First-principles data

1. BiNa2KBr6 (space group R3): DFT (r2SCAN) (remark: without LO-TO splitting) highest optical phonon frequency at Γ 166 cm⁻¹
2. InGa5B2P8 (space group R3m): DFT (r2SCAN) (remark: without LO-TO splitting) highest optical phonon frequency at Γ 727 cm⁻¹
3. BaSrPdGa (space group R3m), at 2 GPa: PET-MAD-S 1.6 (machine-learned potential) (remark: without LO-TO splitting) highest optical phonon frequency at Γ 185 cm⁻¹
4. Pb2GeS2Se (space group I4/mmm): PET-MAD-S 1.6 (machine-learned potential) (remark: without LO-TO splitting) highest optical phonon frequency at Γ 177 cm⁻¹
5. RhAuMnHf (space group F-43m), constrained to the HfMnRuRh lattice: PET-OMat-S (machine-learned potential) (remark: without LO-TO splitting) highest optical phonon frequency at Γ 202 cm⁻¹
6. Pb4Mg2TeSSe4 (space group C2/m): DFT (r2SCAN) (remark: without LO-TO splitting) highest optical phonon frequency at Γ 201 cm⁻¹
7. CrB-type ScSi: HISS (remark: without LO-TO splitting) highest optical phonon frequency at Γ 413 cm⁻¹
8. MgP2O6 (space group C2/m), constrained to the MgAs2O6 lattice: r²SCAN+D3(BJ) (remark: without LO-TO splitting) highest optical phonon frequency at Γ 1234 cm⁻¹
9. Ti2Mg2SrO7 (space group Imm2), 4 GPa: DFT (PBEsol) (remark: without LO-TO splitting) highest optical phonon frequency at Γ 799 cm⁻¹
10. Be3Zn2Se2Te3 (space group R3m): DFT (PBEsol) (remark: without LO-TO splitting) highest optical phonon frequency at Γ 526 cm⁻¹
11. FePt2Hg (space group P4/mmm), on the lattice of FePt2Zn: PET-OMat-S (machine-learned potential) (remark: without LO-TO splitting) highest optical phonon frequency at Γ 309 cm⁻¹
12. Cu2AlTi (space group P4/nmm): DFT (PBEsol) (remark: without LO-TO splitting) highest optical phonon frequency at Γ 315 cm⁻¹
13. Mn2B (space group I4/mcm), constrained to the Co2B lattice: DFT (PBEsol) (remark: without LO-TO splitting) highest optical phonon frequency at Γ 663 cm⁻¹
14. Ga2Sc2La (space group I4/mmm): DFT (PBEsol) (remark: without LO-TO splitting) highest optical phonon frequency at Γ 236 cm⁻¹
15. Al2Ga3BAs6 (space group P3m1): DFT (r2SCAN) (remark: without LO-TO splitting) highest optical phonon frequency at Γ 639 cm⁻¹
16. Ir3Cr (space group Pm-3m), (110)-plane biaxial strain: -0.75%: DFT (r2SCAN) (remark: without LO-TO splitting) highest optical phonon frequency at Γ 208 cm⁻¹